First-principles data

crystal; space group; case; lab value; method; remark; result
HgSe3Te3Zn5; Cm, monoclinic; Cl substituting for Te (site 2 of 3), 1 in every 9 substituted; -; HSE06; -; "calculated widest DOS gap near the Fermi level EF 1.288 eV; calculated electronic gap between occupied and empty levels 0.000 eV"
K2PdS2; Cmc2_1, orthorhombic; neutral Pd interstitial, 30-atom supercell; -; HSE06; -; "calculated widest DOS gap near the Fermi level EF 1.827 eV; calculated electronic gap between occupied and empty levels 1.827 eV"
B5PAs3Sb; R3m; neutral B-on-As antisite (site 3 of 3), 40-atom cell; -; mTASK; -; "calculated widest DOS gap near the Fermi level EF 0.825 eV; calculated electronic gap between occupied and empty levels 0.000 eV"
MoReS4; -; sheet; -; r²SCAN+SOC; -; "calculated widest DOS gap near the Fermi level EF 0.557 eV; calculated electronic gap between occupied and empty levels 0.428 eV"
Cu3S2Te2V; Cmm2, orthorhombic; Zn substituting for Cu (site 2 of 2), 1 in every 12 substituted; -; HSE06; -; "calculated widest DOS gap near the Fermi level EF 0.623 eV; calculated electronic gap between occupied and empty levels 0.330 eV; M_tot per cell 1 μB; maximum local spin moment 0.924 μB"
rhombohedral bismuth ferrite; -; Zn substituting for Bi, 1 in every 6 substituted; -; HSE06; -; "calculated widest DOS gap near the Fermi level EF 2.389 eV; calculated electronic gap between occupied and empty levels 0.243 eV; M_tot per cell 1 μB; maximum local spin moment 4.105 μB"
molybdenum(VI) oxide-II; P2_1/m, monoclinic; Y substituting for Mo, 1 in every 8 substituted; undoped MoO3 (α, orthorhombic): band gap = 3.0 eV (bulk, approximate value); DD-r²SCANH; -; "calculated widest DOS gap near the Fermi level EF 3.372 eV; calculated electronic gap between occupied and empty levels 3.372 eV; M_tot per cell 3 μB; maximum local spin moment 1.663 μB"
BaGe3Se4; Pm, monoclinic; neutral vacancy on the Se sublattice (site 4 of 4), 32-atom supercell; -; AM05; -; "calculated widest DOS gap near the Fermi level EF 0.413 eV; calculated electronic gap between occupied and empty levels 0.413 eV"
K3Nb2O9Ta; Pm, monoclinic; neutral vacancy on the O sublattice (site 7 of 9), 30-atom supercell; -; PBEsol; doubtful: the moment doesn't fit the electron count, so bands are partly filled on this k-mesh; "calculated widest DOS gap near the Fermi level EF 1.607 eV; calculated electronic gap between occupied and empty levels 0.000 eV"
potassium hexafluoroiridate(IV) (K2IrF6); P-3m1, trigonal; neutral vacancy on the F sublattice, 27-atom supercell; -; r2SCAN; -; "calculated widest DOS gap near the Fermi level EF 1.818 eV; calculated electronic gap between occupied and empty levels 0.081 eV"
Li3SbO4; P2/c; S substituting for O (6-fold site), 12.5% S; -; HSE06; -; "calculated widest DOS gap near the Fermi level EF 3.627 eV; calculated electronic gap between occupied and empty levels 3.627 eV"
calcium metagermanate perovskite; Pnma, orthorhombic; Te substituting for Ca, 1 in every 8 substituted; -; HISS+SOC; -; "calculated widest DOS gap near the Fermi level EF 2.997 eV; calculated electronic gap between occupied and empty levels 1.302 eV"